Compound, Space group, Case, Functional, r²SCAN adsorption energy of H2O [eV], r²SCAN adsorption energy of NH3 [eV], ΔE_ad(H2O) − ΔE_ad(NH3) from DFT with r²SCAN [eV]
Co3NiIr2, C2/m, (001) surface, r²SCAN, -0.46, -0.84, 0.39